* ordered Ga0.5Al0.5Te [R3m]: HSE calculated lowest direct bandgap 1.90 eV
* As2Te2S [R-3m]: HSE calculated lowest direct bandgap 1.11 eV
* FeN [Fm-3m]: HSE calculated lowest direct bandgap 1.26 eV
* Na6SrCaFe4(PO4)6 [R-3]: r2SCAN+U calculated lowest direct bandgap 3.08 eV
* Mg2Sn3O8 [P6_3mc]: HSE calculated lowest direct bandgap 4.03 eV, crystallographic density Dx 5.62 g/cm^3, energy relative to the most stable decomposition products 64 meV atom⁻¹
* Sm2Al3O6N [P-421m]: HSE (remark: 4f levels left out) calculated lowest direct bandgap 5.17 eV
* Ag2InGaTe2Se2 [P1]: HSE calculated lowest direct bandgap 1.07 eV
* PtSe [P4_2/mmc]: HSE calculated lowest direct bandgap 1.26 eV